Relaxed structures from a DFT study of an O vacancy near the interface of amorphous Al2O3 on SnO(001)

They can include metastable forms and reference structures, such as a clean host or a free molecule. Learned potentials proposed many of the starting structures, and made any amorphous part.

A reaction's end (Al50H2O122Sn48), relaxed in r2SCAN+rVV10:
222
Lattice="10.7281 0 0 0 10.7281 0 0 0 28.4067" pbc="T T T"
Sn 1.783 2.013 1.73
Sn 7.118 1.953 1.689
Sn 4.563 4.607 1.688
Sn 9.982 4.718 1.66
Sn 7.177 7.363 1.664
Sn 9.726 10.105 1.677
Sn 1.849 7.422 1.853
Sn 4.32 9.98 1.882
O 8.582 3.356 2.717
O 0.333 0.726 2.845
O 5.945 5.941 2.831
O 3.259 6.008 2.82
O 8.628 6.044 2.796
O 0.373 8.785 2.823
O 5.686 0.576 2.859
O 3.218 3.321 2.911
O 5.896 3.257 2.945
O 0.524 3.408 2.946
O 0.593 6.098 2.925
O 5.738 8.618 2.855
O 8.428 8.727 2.889
O 2.995 0.647 2.99
O 8.357 0.694 2.963
O 3.052 8.665 3.16
Sn 9.801 2.053 4.002
Sn 7.284 4.649 3.957
Sn 1.895 4.682 4.045
Sn 9.837 7.397 3.996
Sn 7.082 10.019 4.037
Sn 4.472 1.974 4.069
Sn 4.548 7.258 4.064
Sn 1.631 10.091 4.097
Sn 1.803 1.924 6.536
Sn 7.162 1.905 6.53
Sn 4.6 4.572 6.535
Sn 9.963 4.61 6.521
Sn 1.856 7.289 6.534
Sn 7.219 7.273 6.528
Sn 4.414 9.937 6.539
Sn 9.774 9.969 6.531
O 5.745 0.544 7.646
O 0.384 0.589 7.645
O 8.595 3.255 7.615
O 3.272 5.925 7.645
O 0.422 8.633 7.629
O 5.792 8.592 7.639
O 3.06 0.559 7.709
O 8.422 0.576 7.73
O 3.228 3.241 7.654
O 0.539 3.27 7.739
O 5.958 5.908 7.702
O 8.635 5.941 7.655
O 0.597 5.952 7.711
O 8.477 8.617 7.744
O 5.91 3.227 7.755
O 3.115 8.603 7.773
Sn 4.487 1.886 8.833
Sn 9.847 1.916 8.815
Sn 1.92 4.596 8.825
Sn 7.289 4.58 8.821
Sn 4.543 7.249 8.828
Sn 9.903 7.278 8.824
Sn 7.097 9.944 8.831
Sn 1.732 9.956 8.827
Sn 1.827 1.8 11.285
Sn 10.006 4.443 11.268
Sn 4.691 4.514 11.338
Sn 1.967 7.202 11.316
Sn 7.197 7.212 11.329
Sn 9.766 9.906 11.303
Sn 7.159 1.83 11.356
Sn 4.413 9.879 11.373
O 0.357 0.495 12.376
O 3.3 3.138 12.352
O 8.638 3.151 12.404
O 0.67 5.841 12.447
O 8.71 5.835 12.367
O 3.356 5.855 12.437
O 0.426 8.519 12.378
O 3.035 0.488 12.534
O 5.725 0.499 12.486
O 8.393 0.451 12.514
O 0.591 3.147 12.509
O 6.041 5.857 12.542
O 5.819 8.561 12.452
O 5.954 3.177 12.619
O 3.119 8.536 12.626
O 8.501 8.488 12.612
Sn 9.953 7.148 13.392
Sn 9.886 1.834 13.643
Sn 2.008 4.445 13.562
Sn 4.474 1.834 13.674
Sn 7.354 4.503 13.663
Sn 4.571 7.198 13.716
Sn 1.71 9.902 13.668
Sn 7.092 9.887 13.67
H 4.551 4.608 15.191
O 10.525 4.516 15.659
H 4.866 4.417 15.856
Al 10.464 6.447 15.912
O 1.56 6.173 16.141
O 3.083 8.79 16.406
Al 1.442 4.386 16.604
O 0.121 8.151 16.67
O 8.958 6.026 16.918
Al 1.907 7.682 16.963
Al 9.546 4.354 17.116
O 8.867 0.031 17.286
O 0.519 1.624 17.288
Al 3.832 9.831 17.549
O 8.59 2.965 17.561
Al 9.861 9.268 17.61
O 5.71 4.009 17.7
O 3.352 0.765 17.827
Al 2.14 2.082 17.754
Al 9.651 1.513 17.863
O 8.292 8.527 17.936
O 5.62 9.422 17.956
O 0.269 4.67 18.114
Al 7.312 10.206 18.155
Al 6.926 2.976 18.368
Al 8.342 6.835 18.359
O 4.332 6.696 18.477
O 6.678 1.234 18.675
O 1.713 7.117 18.674
O 6.728 6.636 18.872
Al 5.508 7.914 18.947
Al 5.704 5.153 19.029
O 3.003 9.371 19.065
O 10.676 9.441 19.194
Al 0.47 5.927 19.381
O 9.545 1.251 19.587
O 2.174 1.99 19.637
O 9.429 6.209 19.59
Al 3.204 6.195 19.703
Al 2.97 0.32 19.791
O 7.065 4.098 19.78
Al 1.546 8.607 19.92
O 7.646 10.116 19.944
O 1.871 5.045 20.215
Al 6.394 0.787 20.445
O 4.543 5.176 20.44
Al 9.503 10.095 20.433
O 4.524 0.607 20.626
O 5.653 8.4 20.683
Al 2.063 3.33 20.8
O 0.512 7.306 20.784
O 2.968 7.396 21.032
Al 9.947 2.047 21.057
O 1.855 10.032 21.074
O 8.908 8.493 21.306
O 6.213 2.314 21.395
Al 9.382 6.708 21.362
Al 7.193 9.017 21.518
O 0.54 3.07 21.586
Al 7.214 3.905 21.558
O 10.023 0.423 21.816
O 3.529 3.185 21.792
O 8.814 3.17 21.816
O 7.825 5.825 21.884
Al 4.435 7.942 21.91
Al 4.592 1.81 21.951
Al 1.449 6.451 22.079
O 6.825 10.697 22.085
Al 4.303 4.858 22.231
O 10.544 5.604 22.346
O 4.948 6.509 22.739
Al 2.064 9.506 22.732
Al 10.073 3.921 22.922
O 2.591 5.306 22.9
O 5.983 4.334 22.998
O 3.827 9.24 22.953
Al 6.694 6.357 23.14
O 6.863 8.254 23.085
O 1.46 7.872 23.228
Al 10.469 0.593 23.528
O 4.359 1.096 23.544
Al 7.356 0.62 23.602
O 1.331 10.635 23.836
O 10.458 2.312 23.922
O 7.259 2.279 24.111
O 8.919 10.69 24.116
O 9.08 4.415 24.337
Al 4.635 9.99 24.351
O 3.964 3.689 24.635
Al 2.619 4.839 24.631
Al 5.832 3.363 24.665
O 7.118 6.639 24.842
O 6.384 10.409 24.812
Al 1.412 7.464 24.935
Al 6.901 8.451 24.895
Al 3.7 1.843 25.084
O 1.036 4.311 25.196
O 5.103 8.416 25.248
Al 8.354 2.993 25.419
O 2.853 6.451 25.409
O 10.636 6.735 25.457
Al 0.452 2.553 25.572
O 3.569 10.625 25.627
O 2.063 1.849 25.693
Al 10.052 5.039 25.698
Al 1.651 0.015 25.811
O 1.391 8.928 25.815
O 5.261 2.047 25.877
O 6.948 4.033 25.892
Al 9.064 10.608 25.906
O 10.659 0.602 25.974
O 8.441 8.87 26.024
Al 7.033 5.717 26.345
Al 4.288 7.217 26.292
Al 6.288 0.754 26.416
O 7.991 1.197 26.409
O 9.816 3.332 26.446
Al 9.562 7.559 26.676
O 8.739 5.981 26.859
O 5.512 6.229 26.986
O 3.395 8.252 27.427
Al 3.855 10.006 27.39
Al 1.573 8.695 27.606
O 5.5 10.513 27.578
O 2.103 10.417 27.693
O 10.655 8.147 27.893

A reaction's end (Al50H2O122Sn48), relaxed in r2SCAN+rVV10:
222
Lattice="10.7281 0 0 0 10.7281 0 0 0 28.4067" pbc="T T T"
Sn 1.801 2.035 1.745
Sn 7.135 1.973 1.697
Sn 4.581 4.632 1.695
Sn 10.004 4.738 1.671
Sn 7.184 7.382 1.671
Sn 9.732 10.122 1.692
Sn 1.85 7.449 1.869
Sn 4.317 10.006 1.886
O 8.607 3.372 2.721
O 0.343 0.747 2.849
O 3.27 6.039 2.818
O 5.959 5.963 2.847
O 8.642 6.06 2.796
O 0.371 8.806 2.843
O 5.693 0.598 2.856
O 3.242 3.348 2.92
O 0.604 6.118 2.941
O 5.734 8.641 2.852
O 8.425 8.742 2.9
O 3.005 0.675 3.01
O 8.367 0.71 2.973
O 5.922 3.277 2.95
O 0.55 3.429 2.959
O 3.049 8.692 3.17
Sn 9.817 2.073 4.012
Sn 7.303 4.669 3.966
Sn 9.839 7.415 4.011
Sn 7.082 10.039 4.042
Sn 4.492 1.999 4.079
Sn 1.916 4.708 4.058
Sn 4.555 7.284 4.071
Sn 1.637 10.116 4.114
Sn 7.186 1.929 6.549
Sn 9.995 4.639 6.542
Sn 7.233 7.3 6.549
Sn 1.827 1.96 6.56
Sn 4.63 4.606 6.555
Sn 1.87 7.327 6.557
Sn 4.421 9.97 6.561
Sn 9.782 9.998 6.555
O 8.629 3.279 7.627
O 5.797 8.621 7.65
O 0.398 0.624 7.654
O 3.075 0.599 7.738
O 5.758 0.573 7.66
O 3.263 3.279 7.673
O 5.985 5.936 7.731
O 0.622 5.986 7.735
O 3.298 5.966 7.653
O 8.661 5.967 7.666
O 0.427 8.668 7.652
O 8.436 0.601 7.759
O 0.575 3.306 7.766
O 5.946 3.256 7.772
O 3.119 8.642 7.8
O 8.482 8.641 7.768
Sn 9.872 1.947 8.837
Sn 1.953 4.635 8.846
Sn 7.322 4.606 8.84
Sn 9.918 7.306 8.848
Sn 4.514 1.92 8.855
Sn 4.558 7.284 8.85
Sn 1.741 9.995 8.855
Sn 7.104 9.971 8.854
Sn 1.864 1.845 11.34
Sn 10.073 4.475 11.299
Sn 4.729 4.56 11.334
Sn 9.789 9.951 11.348
Sn 7.198 1.844 11.379
Sn 1.996 7.267 11.369
Sn 7.212 7.259 11.356
Sn 4.411 9.919 11.452
O 0.366 0.559 12.4
O 3.353 3.193 12.352
O 8.693 3.174 12.41
O 3.405 5.914 12.431
O 8.754 5.86 12.371
O 0.428 8.569 12.424
O 5.745 0.534 12.532
O 0.724 5.89 12.494
O 5.817 8.585 12.506
O 3.054 0.545 12.624
O 8.412 0.476 12.572
O 0.652 3.204 12.575
O 6.013 3.218 12.604
O 6.085 5.885 12.557
O 8.498 8.509 12.655
O 3.123 8.578 12.732
Sn 9.969 7.181 13.414
Sn 2.079 4.507 13.611
Sn 4.522 1.913 13.712
Sn 9.92 1.876 13.676
Sn 7.398 4.532 13.656
Sn 7.105 9.916 13.72
Sn 4.595 7.206 13.764
Sn 1.726 9.953 13.763
O 10.725 4.58 15.754
Al 10.517 6.511 15.917
O 1.623 6.324 16.122
O 3.077 8.9 16.323
H 2.388 3.227 16.741
O 0.123 8.224 16.653
Al 1.595 4.691 16.872
O 9.034 6.015 16.942
Al 1.956 7.805 16.994
Al 9.654 4.344 17.121
O 8.854 0.021 17.288
O 3.527 0.878 17.335
O 0.52 1.575 17.268
O 8.653 2.969 17.539
Al 3.841 9.925 17.481
Al 9.833 9.258 17.629
Al 2.16 1.829 17.69
O 5.781 3.984 17.673
Al 9.66 1.49 17.858
O 8.26 8.509 17.95
H 2.839 5.027 18.036
O 5.622 9.498 17.954
O 0.321 4.626 18.221
Al 7.3 10.227 18.153
Al 6.99 2.949 18.334
Al 8.3 6.808 18.342
O 4.123 7.135 18.382
O 6.7 1.24 18.688
O 1.567 7.186 18.665
O 6.641 6.601 18.775
Al 5.511 7.968 18.897
O 2.789 9.626 18.945
Al 5.799 5.046 19.042
O 10.625 9.437 19.222
Al 0.409 5.961 19.439
Al 3.139 6.169 19.441
O 2.238 1.931 19.547
O 9.545 1.25 19.578
O 9.366 6.199 19.606
O 7.12 4.055 19.792
Al 1.498 8.601 19.917
O 7.637 10.117 19.949
Al 2.881 0.273 20.048
O 1.805 5.116 20.336
O 4.513 5.226 20.273
Al 6.393 0.776 20.446
Al 9.461 10.062 20.452
O 5.655 8.419 20.647
O 4.504 0.592 20.661
Al 2.057 3.336 20.716
O 0.446 7.314 20.819
O 2.922 7.415 20.91
Al 9.944 2.013 21.056
O 1.827 9.987 21.149
O 8.868 8.474 21.324
O 6.222 2.301 21.389
Al 9.367 6.695 21.388
O 0.575 2.995 21.539
Al 7.163 9.005 21.527
Al 7.236 3.88 21.584
O 3.548 3.195 21.677
O 10.008 0.39 21.814
O 8.832 3.139 21.827
Al 4.381 7.928 21.799
O 7.814 5.791 21.894
Al 4.606 1.83 21.962
Al 1.471 6.368 21.999
Al 4.293 4.879 22.107
O 6.799 10.682 22.089
O 10.54 5.552 22.334
O 4.948 6.507 22.61
Al 2.045 9.411 22.791
Al 10.086 3.885 22.93
O 2.634 5.279 22.88
O 3.819 9.195 22.927
O 5.934 4.316 22.965
Al 6.66 6.35 23.117
O 6.855 8.232 23.089
O 1.472 7.774 23.222
Al 10.456 0.55 23.527
O 4.335 1.084 23.531
Al 7.336 0.592 23.607
O 1.306 10.572 23.85
O 10.477 2.272 23.897
O 7.234 2.257 24.096
O 8.9 10.662 24.111
O 9.065 4.368 24.33
Al 4.623 9.939 24.336
O 3.944 3.629 24.646
Al 2.625 4.796 24.602
Al 5.8 3.331 24.658
O 7.078 6.595 24.827
O 6.363 10.374 24.807
Al 1.405 7.393 24.934
Al 6.883 8.411 24.894
Al 3.685 1.798 25.091
O 1.025 4.274 25.151
O 5.083 8.372 25.239
Al 8.329 2.959 25.418
O 2.85 6.394 25.412
O 10.619 6.69 25.457
Al 0.447 2.517 25.556
O 3.558 10.582 25.61
O 2.047 1.801 25.697
Al 10.037 4.998 25.686
O 1.394 8.867 25.805
Al 1.633 10.693 25.811
O 5.25 2.004 25.877
O 6.923 3.999 25.882
Al 9.046 10.569 25.9
O 10.641 0.557 25.963
O 8.422 8.83 26.014
Al 7.012 5.681 26.336
Al 4.274 7.176 26.295
Al 6.271 0.712 26.414
O 7.973 1.164 26.394
O 9.809 3.291 26.431
Al 9.545 7.519 26.671
O 8.717 5.942 26.844
O 5.503 6.199 26.992
O 3.386 8.211 27.431
Al 3.841 9.964 27.383
Al 1.56 8.649 27.605
O 5.489 10.461 27.57
O 2.088 10.374 27.677
O 10.636 8.115 27.882

A reaction's end (Al50H2O122Sn48), relaxed in r2SCAN+rVV10:
222
Lattice="10.7281 0 0 0 10.7281 0 0 0 28.4067" pbc="T T T"
Sn 7.122 1.946 1.692
Sn 1.787 2.007 1.732
Sn 4.566 4.598 1.689
Sn 9.985 4.715 1.662
Sn 7.177 7.356 1.666
Sn 9.727 10.101 1.679
Sn 1.85 7.417 1.853
Sn 4.321 9.971 1.882
O 8.586 3.352 2.719
O 0.336 0.723 2.847
O 5.946 5.931 2.833
O 3.26 6 2.818
O 8.629 6.039 2.799
O 0.372 8.782 2.824
O 5.689 0.566 2.859
O 5.9 3.247 2.948
O 3.223 3.313 2.915
O 0.529 3.405 2.947
O 0.594 6.095 2.929
O 5.737 8.608 2.857
O 8.427 8.723 2.889
O 2.998 0.64 2.991
O 8.359 0.69 2.97
O 3.052 8.656 3.162
Sn 9.805 2.049 4.004
Sn 7.286 4.643 3.959
Sn 1.898 4.678 4.047
Sn 9.838 7.394 3.998
Sn 7.083 10.012 4.038
Sn 4.476 1.965 4.071
Sn 4.547 7.249 4.064
Sn 1.633 10.085 4.098
Sn 1.806 1.919 6.541
Sn 7.166 1.897 6.534
Sn 4.602 4.561 6.538
Sn 9.966 4.608 6.525
Sn 1.857 7.285 6.538
Sn 7.22 7.267 6.532
Sn 4.415 9.926 6.543
Sn 9.775 9.968 6.537
O 5.748 0.532 7.647
O 8.599 3.252 7.617
O 3.274 5.916 7.644
O 0.422 8.633 7.633
O 5.792 8.581 7.645
O 0.387 0.588 7.651
O 3.063 0.55 7.712
O 8.425 0.574 7.74
O 3.232 3.231 7.663
O 0.544 3.27 7.742
O 5.961 5.897 7.704
O 8.637 5.939 7.66
O 0.598 5.951 7.718
O 8.477 8.614 7.747
O 5.915 3.215 7.761
O 3.115 8.594 7.781
Sn 4.492 1.874 8.837
Sn 9.851 1.915 8.82
Sn 1.923 4.592 8.828
Sn 7.293 4.573 8.823
Sn 4.544 7.238 8.831
Sn 9.904 7.276 8.829
Sn 7.098 9.937 8.836
Sn 1.734 9.951 8.833
Sn 1.83 1.79 11.298
Sn 10.011 4.444 11.276
Sn 4.694 4.495 11.316
Sn 1.97 7.205 11.32
Sn 7.199 7.21 11.334
Sn 9.77 9.913 11.316
Sn 7.169 1.814 11.363
Sn 4.415 9.857 11.403
O 3.306 3.124 12.347
O 0.36 0.5 12.394
O 8.641 3.152 12.41
O 3.361 5.84 12.41
O 8.711 5.837 12.376
O 0.428 8.526 12.383
O 8.398 0.45 12.538
O 5.73 0.482 12.505
O 0.601 3.153 12.518
O 0.678 5.848 12.454
O 6.042 5.835 12.52
O 5.816 8.534 12.489
O 3.041 0.476 12.557
O 5.958 3.161 12.608
O 8.502 8.491 12.618
O 3.12 8.512 12.662
Sn 9.957 7.152 13.395
Sn 2.025 4.447 13.558
Sn 4.484 1.836 13.677
Sn 9.892 1.84 13.659
Sn 7.349 4.495 13.661
Sn 4.571 7.149 13.722
Sn 1.71 9.894 13.691
Sn 7.098 9.876 13.691
O 10.542 4.528 15.648
Al 10.482 6.46 15.909
O 1.575 6.179 16.141
O 3.098 8.796 16.401
Al 1.454 4.39 16.607
O 0.14 8.164 16.663
O 8.976 6.044 16.909
Al 1.923 7.688 16.963
Al 9.556 4.37 17.101
O 8.87 0.041 17.272
O 0.518 1.594 17.252
O 8.625 2.972 17.551
O 5.884 4.147 17.591
Al 9.873 9.282 17.598
Al 3.833 9.837 17.553
O 3.332 0.76 17.833
Al 2.114 2.064 17.764
Al 9.66 1.515 17.853
O 8.303 8.541 17.917
O 5.622 9.444 17.957
O 0.277 4.671 18.105
Al 7.317 10.225 18.142
Al 6.965 3.016 18.335
Al 8.354 6.853 18.349
O 4.348 6.714 18.471
O 6.689 1.268 18.659
H 4.449 3.031 18.651
O 1.722 7.114 18.67
O 6.751 6.685 18.909
Al 5.745 5.193 19.002
Al 5.512 7.941 18.956
O 3.003 9.363 19.066
O 10.68 9.442 19.187
H 4.306 2.799 19.347
Al 0.478 5.923 19.376
O 9.555 1.254 19.577
O 9.435 6.207 19.579
O 2.092 1.945 19.654
Al 3.219 6.197 19.695
Al 2.945 0.305 19.803
O 7.052 4.096 19.781
Al 1.546 8.597 19.918
O 7.642 10.131 19.931
O 1.885 5.033 20.196
Al 6.389 0.803 20.429
O 4.572 5.205 20.428
Al 9.502 10.101 20.422
O 4.511 0.611 20.62
O 5.641 8.424 20.69
Al 2.047 3.319 20.792
O 0.512 7.299 20.777
O 2.964 7.393 21.029
Al 9.945 2.05 21.051
O 1.848 10.018 21.076
O 8.903 8.496 21.289
O 6.204 2.315 21.398
Al 9.378 6.708 21.351
Al 7.19 9.026 21.513
O 0.531 3.08 21.595
Al 7.205 3.904 21.556
O 10.019 0.425 21.81
O 3.527 3.187 21.768
O 8.807 3.17 21.81
O 7.824 5.827 21.88
Al 4.428 7.946 21.909
Al 4.586 1.808 21.952
Al 1.446 6.451 22.078
O 6.822 10.705 22.075
Al 4.307 4.867 22.211
O 10.54 5.607 22.342
O 4.947 6.516 22.738
Al 2.056 9.503 22.736
Al 10.066 3.924 22.918
O 2.593 5.306 22.889
O 5.976 4.337 22.994
O 3.818 9.239 22.956
Al 6.694 6.364 23.134
O 6.869 8.26 23.082
O 1.452 7.869 23.228
Al 10.461 0.594 23.522
O 4.348 1.096 23.543
Al 7.351 0.623 23.595
O 1.321 10.636 23.835
O 10.445 2.31 23.922
O 7.253 2.281 24.107
O 8.913 10.69 24.112
O 9.073 4.418 24.333
Al 4.629 9.992 24.351
O 3.958 3.686 24.632
Al 2.616 4.839 24.621
Al 5.825 3.365 24.66
O 7.114 6.642 24.839
O 6.379 10.412 24.807
Al 1.408 7.463 24.936
Al 6.899 8.454 24.892
Al 3.694 1.845 25.084
O 1.031 4.311 25.185
O 5.101 8.418 25.246
Al 8.35 2.994 25.413
O 2.85 6.45 25.403
O 10.632 6.735 25.458
Al 0.446 2.554 25.568
O 3.562 10.626 25.626
O 2.056 1.85 25.692
Al 10.047 5.04 25.694
Al 1.644 0.016 25.811
O 1.387 8.928 25.813
O 5.256 2.048 25.874
O 6.943 4.035 25.887
Al 9.058 10.61 25.903
O 10.654 0.602 25.977
O 8.437 8.873 26.023
Al 7.028 5.718 26.341
Al 4.284 7.217 26.287
Al 6.283 0.756 26.412
O 7.986 1.2 26.405
O 9.812 3.335 26.442
Al 9.558 7.56 26.676
O 8.733 5.983 26.857
O 5.508 6.23 26.982
O 3.39 8.251 27.423
Al 3.851 10.005 27.387
Al 1.569 8.694 27.604
O 5.495 10.515 27.575
O 2.1 10.416 27.694
O 10.652 8.146 27.893

A reaction's end (Al50H2O122Sn48), relaxed in r2SCAN+rVV10:
222
Lattice="10.7281 0 0 0 10.7281 0 0 0 28.4067" pbc="T T T"
Sn 7.12 2.066 1.637
Sn 9.99 4.841 1.626
Sn 7.167 7.478 1.623
Sn 9.745 10.209 1.646
Sn 1.794 2.159 1.706
Sn 4.541 4.758 1.657
Sn 1.841 7.574 1.889
Sn 4.312 10.119 1.872
O 8.583 3.458 2.663
O 5.693 0.703 2.829
O 0.345 0.859 2.794
O 5.93 6.069 2.808
O 8.616 6.145 2.753
O 3.246 6.174 2.811
O 5.736 8.746 2.815
O 8.426 8.828 2.841
O 8.37 0.793 2.897
O 5.896 3.383 2.874
O 0.529 3.538 2.925
O 3.214 3.482 2.898
O 0.576 6.23 2.907
O 0.369 8.921 2.854
O 3.007 0.811 2.968
O 3.05 8.83 3.164
Sn 7.279 4.761 3.909
Sn 4.486 2.125 4.038
Sn 9.799 2.171 3.956
Sn 1.884 4.822 4.036
Sn 4.558 7.401 4.048
Sn 9.809 7.511 3.979
Sn 7.092 10.137 3.993
Sn 1.634 10.258 4.091
Sn 7.177 2.027 6.485
Sn 1.817 2.137 6.487
Sn 4.589 4.753 6.484
Sn 9.952 4.751 6.471
Sn 7.211 7.399 6.473
Sn 1.844 7.503 6.484
Sn 4.433 10.127 6.489
Sn 9.79 10.116 6.485
O 5.772 0.689 7.63
O 0.409 0.78 7.553
O 3.092 0.79 7.639
O 8.598 3.364 7.57
O 3.227 3.468 7.634
O 0.572 6.141 7.618
O 8.613 6.051 7.605
O 3.253 6.151 7.567
O 5.799 8.742 7.565
O 0.427 8.827 7.629
O 8.449 0.684 7.686
O 5.912 3.373 7.666
O 0.545 3.46 7.71
O 5.938 6.056 7.665
O 8.483 8.726 7.671
O 3.118 8.833 7.714
Sn 4.502 2.073 8.788
Sn 9.866 2.059 8.77
Sn 7.279 4.71 8.768
Sn 1.907 4.816 8.769
Sn 4.535 7.439 8.765
Sn 9.89 7.424 8.773
Sn 7.115 10.066 8.785
Sn 1.751 10.183 8.778
Sn 9.971 4.587 11.199
Sn 4.683 4.724 11.187
Sn 1.931 7.551 11.178
Sn 7.213 1.917 11.32
Sn 1.847 2.081 11.266
Sn 7.206 7.339 11.27
Sn 4.45 10.124 11.334
Sn 9.823 10.072 11.318
O 3.365 6.225 12.119
O 0.589 6.134 12.159
O 0.428 0.733 12.331
O 3.31 3.471 12.333
O 8.672 5.897 12.35
O 8.641 3.228 12.385
O 5.965 3.321 12.437
O 5.828 8.703 12.371
O 8.445 0.517 12.515
O 5.78 0.646 12.514
O 3.102 0.809 12.483
O 0.591 3.412 12.516
O 6.003 5.986 12.453
O 0.429 8.772 12.502
O 8.503 8.541 12.569
O 3.12 8.853 12.556
Sn 9.963 7.251 13.348
Sn 2.015 4.841 13.432
Sn 9.95 2.033 13.645
Sn 4.512 2.104 13.618
Sn 7.309 4.615 13.578
Sn 4.532 7.367 13.562
Sn 7.114 9.984 13.641
Sn 1.77 10.182 13.654
H 1.99 3.21 15.422
O 10.35 4.452 15.612
Al 10.403 6.351 15.883
O 1.478 5.977 16.211
Al 1.252 4.168 16.506
O 3.041 8.634 16.48
O 0.111 8.03 16.683
O 8.905 5.971 16.94
Al 1.876 7.495 16.986
Al 9.43 4.284 17.109
O 0.529 1.81 17.328
O 8.931 10.671 17.326
O 8.533 2.86 17.565
Al 9.876 9.151 17.64
Al 3.812 9.67 17.609
H 2.556 3.483 17.685
O 5.659 3.886 17.744
O 3.298 0.596 17.901
Al 9.659 1.467 17.885
Al 2.132 1.896 17.989
O 8.294 8.442 17.975
O 5.616 9.302 17.998
O 0.208 4.498 18.072
Al 7.327 10.1 18.186
Al 6.881 2.858 18.392
Al 8.329 6.748 18.404
O 4.33 6.555 18.533
O 6.674 1.107 18.705
O 1.7 6.957 18.707
O 6.721 6.532 18.922
Al 5.488 7.797 18.995
Al 5.689 5.041 19.058
O 3.043 9.191 19.151
O 10.702 9.313 19.222
Al 0.461 5.738 19.364
O 9.594 1.157 19.601
O 9.43 6.067 19.6
Al 3.192 6.029 19.741
O 2.143 1.762 19.801
O 7.059 3.98 19.803
Al 2.973 0.105 19.928
Al 1.551 8.424 19.965
O 7.667 10.011 19.977
O 1.857 4.855 20.202
Al 6.408 0.658 20.481
O 4.537 5.034 20.485
Al 9.518 9.96 20.463
O 4.54 0.459 20.685
O 5.647 8.281 20.729
O 0.503 7.143 20.818
Al 2.061 3.182 20.891
Al 9.948 1.925 21.097
O 2.952 7.232 21.074
O 1.847 9.849 21.133
O 8.911 8.355 21.316
O 6.221 2.186 21.419
Al 9.39 6.566 21.38
Al 7.215 3.785 21.579
Al 7.198 8.887 21.555
O 0.536 2.94 21.664
O 10.021 0.296 21.844
O 3.542 3.046 21.844
O 8.811 3.046 21.848
O 7.826 5.695 21.907
Al 4.424 7.801 21.945
Al 4.613 1.677 21.995
Al 1.43 6.313 22.133
O 6.835 10.567 22.12
Al 4.31 4.725 22.276
O 10.533 5.467 22.392
O 4.95 6.377 22.778
Al 2.054 9.351 22.798
O 2.583 5.162 22.928
Al 10.061 3.789 22.974
O 5.989 4.203 23.03
O 3.818 9.098 22.993
O 6.88 8.12 23.118
Al 6.7 6.226 23.171
O 1.446 7.724 23.284
Al 7.362 0.486 23.64
Al 10.464 0.461 23.563
O 4.365 0.959 23.579
O 1.324 10.504 23.872
O 10.43 2.176 23.972
O 7.259 2.145 24.145
O 8.922 10.547 24.149
O 9.071 4.287 24.385
Al 4.636 9.855 24.387
Al 5.835 3.232 24.701
O 3.968 3.559 24.665
Al 2.617 4.704 24.668
O 6.386 10.276 24.84
O 7.119 6.504 24.874
Al 6.903 8.317 24.929
Al 1.41 7.327 24.998
Al 3.703 1.709 25.118
O 1.03 4.178 25.225
O 5.104 8.281 25.271
O 2.854 6.315 25.45
Al 8.355 2.856 25.46
O 10.633 6.601 25.513
Al 0.447 2.419 25.614
O 2.061 1.723 25.714
Al 10.046 4.907 25.746
O 3.572 10.5 25.659
O 5.262 1.915 25.911
O 6.947 3.899 25.931
O 1.398 8.799 25.859
Al 9.068 10.472 25.944
Al 1.652 10.616 25.852
O 10.66 0.474 26.011
O 8.433 8.739 26.054
Al 4.287 7.098 26.333
Al 6.295 0.621 26.44
O 7.997 1.068 26.434
Al 7.029 5.584 26.378
O 9.816 3.203 26.493
Al 9.549 7.433 26.718
O 8.728 5.853 26.901
O 5.513 6.106 27.018
Al 3.857 9.894 27.433
O 3.403 8.14 27.466
O 5.522 10.361 27.59
Al 1.565 8.589 27.665
O 2.1 10.314 27.715
O 10.63 8.054 27.922
